Compound  Symmetry  Case  Theory  Remark  E_ads per N atom (vs. ½ N2, negative = exothermic, ZPE excluded) [eV]
Pt  Fm-3m  free-standing 1.13 nm thick (111) film, 5 atomic layers, with 7.5 N atoms/nm² adsorbed in an ordered layer on the top face  RPBE on rescaled PBEsol geometries  not checked against measurements  1.01